{"compound": "HfZrAlN3", "space_group": "P3m1", "method": "LDA", "mean density of states in a window of roughly ±0.2 eV centred on E_F [states/eV per atom]": 0.167}
{"compound": "PtFe", "space_group": "Pm-3m", "method": "GGA-PBE", "remark": "not the ground state", "mean density of states in a window of roughly ±0.2 eV centred on E_F [states/eV per atom]": 1.340, "mean carrier speed at the Fermi energy [10⁵ m/s]": 3.080, "spin polarisation of the electronic states near the Fermi level [%]": -81.29, "C11 [GPa]": 114.2, "C12 [GPa]": 229.0, "C44 [GPa]": 78.87}
{"compound": "fcc platinum", "method": "GGA-PBE", "mean density of states in a window of roughly ±0.2 eV centred on E_F [states/eV per atom]": 1.865, "mean carrier speed at the Fermi energy [10⁵ m/s]": 4.140, "shear modulus (VRH average) [GPa]": 54.36, "aggregate Young's modulus Y (VRH) [GPa]": 152.2, "C11 [GPa]": 312.5, "C12 [GPa]": 223.7, "experiment": "shear modulus = 61 GPa (fcc), Young's modulus = 168 GPa (293 K), C11 = 347 GPa (cubic, single crystal, 298 K), C12 = 251 GPa (fcc)"}
{"compound": "BFO", "space_group": "R3c", "method": "GGA-PBEsol", "remark": "not the ground state", "mean density of states in a window of roughly ±0.2 eV centred on E_F [states/eV per atom]": 0.646, "spin polarisation of the electronic states near the Fermi level [%]": -59.62, "largest local spin magnetic moment μ_spin [μ_B]": 2.619, "experiment": "ordered moment = 3.7 μB (perovskite, for Fe, neutron diffraction)"}
{"compound": "ordered Hf0.75Ti0.25N", "space_group": "R-3m", "method": "GGA-PBE", "mean density of states in a window of roughly ±0.2 eV centred on E_F [states/eV per atom]": 0.311}
{"compound": "ordered W0.5Mo0.5", "space_group": "Amm2", "method": "r²SCAN", "mean density of states in a window of roughly ±0.2 eV centred on E_F [states/eV per atom]": 0.472}
{"compound": "PtNi3Ge2Si2", "space_group": "Pm", "system": "-3% uniaxial strain along [001]", "method": "GGA-PBE", "mean density of states in a window of roughly ±0.2 eV centred on E_F [states/eV per atom]": 0.302, "energy difference ΔE with respect to the unstrained lattice [meV atom⁻¹]": 5.259, "σ_uniaxial (tensile > 0) [GPa]": -3.978}
{"compound": "ordered In1.5Ga0.5Se3", "space_group": "R3", "method": "PBE+D3(BJ)", "remark": "doubtful", "mean density of states in a window of roughly ±0.2 eV centred on E_F [states/eV per atom]": 0.025}
{"compound": "Ge9Sn", "space_group": "Imm2", "method": "GFN1-xTB (tight binding)", "mean density of states in a window of roughly ±0.2 eV centred on E_F [states/eV per atom]": 0.027, "shear modulus (VRH average) [GPa]": 31.44, "aggregate Young's modulus Y (VRH) [GPa]": 81.90}
{"compound": "TiTaNbN3", "space_group": "Imm2", "system": "under uniaxial strain of +0.5% in the [010] direction", "method": "GGA-PBEsol", "mean density of states in a window of roughly ±0.2 eV centred on E_F [states/eV per atom]": 0.405, "energy difference ΔE with respect to the unstrained lattice [meV atom⁻¹]": 0.528, "σ_uniaxial (tensile > 0) [GPa]": 3.346}
{"compound": "Ba2TaSnO6", "space_group": "P4/mmm", "system": "fixed Sr2TaSnO6 cell", "method": "LDA", "mean density of states in a window of roughly ±0.2 eV centred on E_F [states/eV per atom]": 0.385}
{"compound": "PbCdSnTe4", "space_group": "R3m", "method": "rev-vdW-DF2", "mean density of states in a window of roughly ±0.2 eV centred on E_F [states/eV per atom]": 0.610}